DFT results

1. triclinic SnGe<sub>4</sub>Si (P1, No. 1), bismuth-for-tin substitution, 1 of 6 replaced: MACE-MPA-0 (machine-learned potential) substitution energy E<sub>sub</sub> 0.5 eV